## TaMoCN in Pmm2
DFT-PBEsol results
computed band gap: 0.00 eV

## ReMoB2 in Amm2
hybrid DFT (HSE06) results
computed band gap: 0.00 eV

## BaSrNi2O6 in Fm-3m
TM results
remark: doubtful
formation energy: -1.64 eV per atom

## LiCdPTe4 in I-4, uniaxial [110] strain of -2.4%
DFT (r2SCAN) results
volume: 34.0 Å³ per atom

## Ta2Mn in P21/m
DFT (r2SCAN) results
remark: without LO-TO splitting
highest zone-center phonon: 251 cm⁻¹

## HfPdCuIn in F-43m
hybrid DFT (HSE06) results
density of states within about 0.2 eV of the Fermi level: 0.279 states/eV per atom
mean Fermi velocity: 6.238 10⁵ m/s

## PbC2N2S2 in P-1
DD-r²SCANH+SOC results
computed band gap: 3.79 eV

## Sr2CP2ClBr in Cm
hybrid DFT (HSE06) results
density: 3.035 g/cm³
mean distance to the nearest neighbour: 2.398 Å
lattice constant a: 8.868 Å
lattice constant b: 5.302 Å
lattice constant c: 8.795 Å
β of the conventional cell: 105.3 °

## Hf2TeSe4S2 in C2
rVV10 results
remark: without LO-TO splitting
highest zone-center phonon: 277 cm⁻¹

## zinc-blende cadmium sulfide, +3% (111) biaxial strain
DD-PBE0 results
computed smallest direct gap: 1.844 eV
measured: unstrained CdS (sphalerite, F-43m): band gap = 2.42 eV (298 K)

## InAlPAs in Pmm2
DFT-PBEsol results
formation energy: -0.34 eV per atom

## Ta3Nb2W in Cmmm
r²SCAN-L results
formation energy: -0.02 eV per atom